* cubic diamond (carbon), Al–Al defect pair (AlC–AlC), charge +1, spin 1/2, about Cs symmetry, nucleus: C with 3 C at 1.50 to 1.51 Å and 1 Al at 1.94 Å, with the most spin: HSE principal ¹³C hyperfine value (smallest in size) 28.0 MHz, principal ¹³C hyperfine value (middle in size) 28.7 MHz, principal ¹³C hyperfine value (largest in size) 152 MHz, core-polarization part of the isotropic ¹³C hyperfine coupling -47.4 MHz